According to r2SCAN meta-GGA, Rb2Pa3UO12 (No. 166) has a volume of 20.2 Å³/atom.

At the r2SCAN+rVV10 level, SrAg2SiSe4 (I222) shows a bulk over shear modulus of 2.72, a longitudinal sound speed of 3.56 km/s, a transverse sound speed of 1.77 km/s, a mean sound speed of 1.98 km/s, a Debye temperature of 203 K and a minimum lattice thermal conductivity of 0.47 W/(m K).

At the r2SCAN meta-GGA level, ScFe4In (No. 216) shows an electrons per atom (filled shells, In 5p) of 2.8 and a band centre from the Fermi level (filled shells, In 5p) of -3.25 eV.

At the r2SCAN+rVV10 level, Ba2Pd5Bi3 (Ibam) shows a states at the Fermi level of 0.65 per eV per atom.

According to r2SCAN shifted to the HSE06 gap, SrRhAsO6 (No. 149) has a calculated onset above band gap of 0.00 eV, an onset of direct absorption at 10 per μm of 1.49 eV and an efficiency of an ideal solar cell 0.5 μm thick by direct absorption of 31.9 %.

According to r2SCAN meta-GGA, ZrTi6Mo2 (No. 164) has a wavelength (dip in reflectance) of 440 nm and a reflectance (dip in reflectance) of 51 %.

According to r2SCAN meta-GGA, Sr3Pd3Zn2 (Cmcm) has a colour CIELAB (L*) of 79, a colour CIELAB (a*) of -1, a colour CIELAB (b*) of 9 and a colour CIELAB (C*) of 9.

According to r2SCAN meta-GGA, Ag3Au6Ga (No. 11) has a mean Bader charge (Ag) of 0.22 e, a mean Bader charge (Au) of -0.24 e and a mean Bader charge (Ga) of 0.76 e.

According to r2SCAN meta-GGA, Ni4Pt2Ge (No. 1) has an electrons per atom (filled shells, Ge 4p) of 3.0 and a band centre from the Fermi level (filled shells, Ge 4p) of -5.04 eV.

According to r2SCAN+U, CeMoO4Br (Pc) has a mean Bader charge (Ce) of 2.22 e, a mean Bader charge (Mo) of 2.83 e, a mean Bader charge (O) of -1.09 e and a mean Bader charge (Br) of -0.70 e.

At the r2SCAN+U level, MgV6O15 (P1) shows a nearest neighbours (V–O) of 1.57 Å and a nearest neighbours (Mg–O) of 2.04 Å.

According to r2SCAN meta-GGA, Ca2Ni4AsP3 (No. 115) has a nearest neighbours (Ni–P) of 2.27 Å, a nearest neighbours (Ni–As) of 2.32 Å and a nearest neighbours (Ca–P) of 3.02 Å.

According to r2SCAN meta-GGA, MoCr2MnB4 (Pmm2) has a mean Bader charge (Mo) of 0.73 e, a mean Bader charge (Cr) of 0.87 e, a mean Bader charge (Mn) of 0.69 e and a mean Bader charge (B) of -0.79 e.

According to r2SCAN+rVV10 shifted to the HSE06 gap, CsNpSnSe3 (No. 11) has a refractive index at 589 nm (at 23° from c) of 2.49, a refractive index at 589 nm (at 42° from a) of 2.88 and a refractive index at 589 nm (along b) of 3.06.

At the r2SCAN meta-GGA level, Zr4AlC2P (P-6m2) shows a mean interband ε2 from 800 to 2500 nm of 17.

At the r2SCAN meta-GGA level, Sr7Al4Si9 (No. 42) shows a bulk modulus of 51 GPa.

According to r2SCAN+rVV10, HoInSe2 (No. 166) has a nearest neighbours (Ho–Se) of 2.84 Å and a nearest neighbours (In–Se) of 3.25 Å.

Experimentally, Ba3NiSb2O9 (hexagonal elpasolite, P63mc) has a density of 6.64 g/cm³. According to r2SCAN+U, Ba3NiSb2O9 (P63/mmc) has a shear modulus of 54.1 GPa, a Young's modulus of 141 GPa, a Poisson ratio of 0.30, a density of 6.66 g/cm³, a hydrostatic bulk modulus of 116 GPa and a universal anisotropy index of 0.56.

According to r2SCAN+U, MnBPO4(OH)2 (No. 154) has an elastic constant (C11) of 151 GPa, an elastic constant (C12) of 54.2 GPa, an elastic constant (C13) of 57.1 GPa, an elastic constant (C33) of 159 GPa, an elastic constant (C44) of 34.4 GPa and an elastic constant (C14) of 0.6 GPa.

At the r2SCAN meta-GGA level, Y3MgPd3 (No. 63) shows an interband ε2 (3 eV) of 7.2 and an interband ε2 (5 eV) of 6.0.

According to r2SCAN meta-GGA, CaMgCuAl (No. 12) has a width of hyperbolic range of 0.00 eV and a mean interband ε2 from 800 to 2500 nm of 43.

According to r2SCAN meta-GGA, Pd8GeAs2 (No. 12) has a mean interband ε2 from 800 to 2500 nm of 33.

At the r2SCAN+U level, NiVO3 (No. 2) shows a nearest neighbours (V–O) of 1.78 Å and a nearest neighbours (Ni–O) of 2.01 Å.

At the r2SCAN meta-GGA level, ScCo6Al5 (No. 65) shows a resistivity times mean free path along worst axis of 34.0 ×10⁻¹⁶ Ω m².

At the r2SCAN+rVV10 level, C18H17ClO2S (No. 2) shows an energy above hull of 189 meV/atom, a cohesive energy of 4.95 eV/atom and a density of 1.47 g/cm³.

At the r2SCAN+rVV10 level, Rb4Cu2BiSb (No. 38) shows a distance to the next valence band of 0.13 eV.

At the r2SCAN meta-GGA level, Ca2In3Ge2 (No. 65) shows an electrons per atom (filled shells, Ge 4p) of 3.3 and a band centre from the Fermi level (filled shells, Ge 4p) of -2.97 eV.

At the r2SCAN+rVV10 shifted to the HSE06 gap level, K2Ce2S5 (Cmce) shows a refractive index at long wavelengths of 2.84, an electronic permittivity of 8.09, a refractive index at 589 nm of 3.00, a birefringence at long wavelengths of 0.658, a birefringence at 589 nm of 0.551 and an onset of direct absorption at 1 per μm of 1.46 eV.

At the r2SCAN meta-GGA level, K3Pu(PO4)2 (No. 11) shows a sizes of spin moments (with spin-orbit coupling, Pu) of 4.30 μB and a net spin moment (with spin-orbit coupling) of 4.86 μB per formula unit.

According to r2SCAN meta-GGA, LaOs4B4 (No. 86) has an interband ε2 (3 eV) of 20 and an interband ε2 (5 eV) of 12.

At the r2SCAN meta-GGA level, Mn2Pt8Zn (No. 12) shows a mean Bader charge (Mn) of 1.05 e, a mean Bader charge (Pt) of -0.36 e and a mean Bader charge (Zn) of 0.77 e.

According to r2SCAN+rVV10 shifted to the HSE06 gap, TlYGeCl6 (P312) has a refractive index at 589 nm (across c) of 1.99 and a refractive index at 589 nm (along c) of 1.95.